Computed values

| Crystal | Symmetry | Case | Functional | Remark | ΔE_sub [eV] |
|---|---|---|---|---|---|
| La4AlSn3 | Pmm2 | Ge substituting for Al, 1 in 4 | PET-MAD-S 1.6 (machine-learned potential) | - | -0.73 |
| beta-mercury tetraborate | - | Al_Hg, 1 out of 4 | WC | doubtful: it includes the strain energy of another functional's geometry | -2.30 |
| La8GeP3Te4 | R-3m | Br_Te (site 1 of 2), 1 out of 8 | PBEsol | - | -0.16 |
| tetragonal strontium titanate | - | Si_O (4-fold site), 1 out of 24 | SOGGA | - | 10.35 |
| Sr2HgO2Br2 | C2/m | Zn_Hg, 1 out of 4 | r2SCAN | - | -1.55 |
| K2CdO2 | Pbcn | Cs_K, 1 out of 16 | r²SCAN+SOC | - | 0.28 |
| SrBi2O6 | P-31m | V substituting for Bi, 1 in 6 | SCAN+rVV10 | doubtful: it includes the strain energy of another functional's geometry | -5.56 |
| Ta2Zn3O8 | C2/c, #15 | B dopant on a Zn site (site 2 of 2), 1 in 6 | HSE06 | - | 1.22 |
| La2RuN3 | Immm | O_N (next to 2 Ru), 1 out of 15 | PBEsol | - | -2.80 |
| ScIn3GaN5 | Imm2 | Ge substituting for In (site 1 of 3), 1 in 15 | HSE06 | doubtful: it includes the strain energy of another functional's geometry | -0.22 |
| Sc8GeAs5 | I-4 | P substituting for As (site 1 of 2), 1 in 10 | PBEsol | - | -0.28 |
| BiTaO4 | P-1 | Fe substituting for Ta (site 1 of 2), 1 in 4 | HSE06 | doubtful: two programs disagree under PBEsol | 8.48 |